Simulation summary

At the PBE+D3(BJ) level, In3B5N8 (P3m1) shows a D(E) averaged from about 0.4 eV below to about 0.4 eV above E_F of 0.265 states/eV per atom.

According to DFT (PBEsol), cobalt nickel titanium oxide (CoNiTi2O6) (R3) (+2.4% uniaxial deformation along [0001]) (remark: not the ground state) has a maximum spin magnetic moment on a single atom of 2.389 μ_B, a strain-induced change in total energy of 3.475 meV per atom and a uniaxial tensile stress (negative in compression) of 4.752 GPa.

At the HSE06@PBE level, Ga2SeS (P-6m2) shows a calculated band gap of 1.88 eV.

At the DFT (PBEsol) level, titanium monosilicide (Cmmm) (-1% uniaxial deformation along [001]) shows a lattice constant a of 3.645 Å, a unit cell dimension b of 4.115 Å, a c-axis lattice parameter of 3.749 Å, a calculated density of 4.487 g/cm^3, a ⟨d_NN⟩ of 2.614 Å and a shortest Ti–neighbor distance in the first coordination shell of 2.614 Å. When unstrained TiSi (Pnma) is measured, the density is 4.21 g/cm³ (X-ray).